First-principles data

| compound | symmetry | case | method | computed band gap [eV] | measured |
|---|---|---|---|---|---|
| ZnCdSn2O6 | R3 | - | PBEsol+D3(BJ) | 0.95 | - |
| Sn2PbSi5 | Cmm2 | on the lattice of Sn2GeSi5 | r²SCAN | 0.00 | - |
| Rb2FeF5 | P4/mmm | - | B1WC | 3.92 | - |
| titanium(IV) sulfide | - | sheet | HSE | 0.80 | - |
| C54 titanium digermanide | Fddd | +1% uniaxial strain along [100] | r2SCAN+rVV10 | 0.00 | unstrained TiGe2 (Fddd): band gap 0 eV (metallic, no gap) |
| Pt4MgGa5 | Cm | +2% uniaxial strain along [001], other dimensions held | HSEsol | 0.00 | - |
| TiWCN | R3m | - | WC | 0.00 | - |
| Cd4STe3 | P-43m | on the lattice of Hg4STe3 | HSE | 1.37 | - |
| Rb2AgLaCl6 | Fm-3m | -0.75% biaxial strain in the (110) plane | HSE06@PBE | 4.83 | - |
| C2H8FN4O4P | Cc | at 4.5 GPa | DSH | 8.85 | - |
| CrV3C2N2 | P-6m2 | - | PBEsol+DMFT | 0.00 | - |
| CTe2 | Ibam | at 6 GPa | r2SCAN+D3(BJ) | 0.00 | - |